DFT results

formula & symmetry & system & method & result \\
\hline
Fr2SiCl6 & Fm-3m & - & DFT (r2SCAN) & electronic band gap at the r2SCAN level without SOC 3.83 eV \\
Ni6IrPt & P4/mmm & - & DFT (r2SCAN) & magnitude of ms(Ni) with SOC 0.92 μB; magnitude of ms(Ir) with SOC 0.80 μB; magnitude of ms(Pt) with SOC 0.30 μB; total spin moment (SOC included) 6.25 μB per formula unit \\
SrMg2Pt4Ge4 & I-42m & - & DFT (r2SCAN) & Fermi-level DOS including spin-orbit effects 0.31 per eV per atom \\
CrSeBr & Pmmn & - & r2SCAN+rVV10 & minimum chromium–bromine bond distance d_min 2.51 Å; minimum chromium–selenium bond distance d_min 2.51 Å \\
AgGe3Te4 & Pm & - & r2SCAN+rVV10 & enthalpy of formation -0.04 eV atom⁻¹ \\
ZrAsP & P4/nmm & - & DFT (r2SCAN) & imaginary part of the interband dielectric function at 3 eV 16; imaginary part of the interband dielectric function at 5 eV 15 \\
W3Rh5 & Cmmm & - & DFT (r2SCAN) & unscreened free-electron (Drude) plasma energy 4.64 eV; lowest bare plasma energy over all polarisations 4.41 eV; energy of the lowest plasmon mode 10.05 eV; plasmonic quality factor −ε1/ε2 at 633 nm 0.14; solar energy absorption of an opaque layer 32 %; luminous transmittance of a 10 nm thick film 10 % \\
Ta3W2Fe & P4/mmm & - & DFT (r2SCAN) & bulk elastic modulus 237 GPa \\
LiCa2LaTe4 & P2/m & - & r2SCAN+rVV10 & average volume of lithium atoms by Bader partitioning 4.6 Å3; average volume of calcium atoms by Bader partitioning 14.8 Å3; average volume of lanthanum atoms by Bader partitioning 23.2 Å3; average volume of tellurium atoms by Bader partitioning 49.6 Å3 \\
LuMoO4Br & P-1 & - & DFT (r2SCAN) & mh* (∥ a) 0.39 m_0 \\
Ba4SrSn5O15 & R-3m & - & hybrid DFT (HSE06) & calculated band-gap energy (incl. SOC) 2.62 eV \\
Cs2RbYCl6 & Pmmn & - & r2SCAN+rVV10 & m*_DOS (electrons) 0.68 m_0; Nc at 300 K 1.4e+19 cm^-3; energy of the next conduction band above the lowest one 0.03 eV; effective mass of a hole (m*h) 4.1 m_0; hole DOS effective mass 9.3 m_0; NV (300 K) 7.2e+20 cm^-3 \\
FeIr & Pnma & - & DFT (r2SCAN) & bulk resistivity times mean free path along the axis where the product is largest 28.1 ×10⁻¹⁶ Ω m² \\
Fr2BeTe2 & Ibam & - & r2SCAN+rVV10 & enthalpy of formation -0.94 eV atom⁻¹ \\
C14H10N2O5Zn & P2/c & - & r2SCAN+rVV10 & pressure derivative of the band gap -99.0 meV/GPa; calculated band-gap deformation potential dE_g/d ln V 1.68 eV; calculated volume deformation potential of the minimum direct band gap 1.28 eV; B 17.0 GPa \\
Sn2SeS3 & Pmn21 & 119Sn Mössbauer spectrum & r2SCAN+rVV10 & mean isomer shift δ with respect to CaSnO3 or SnO2 1.16 mm/s \\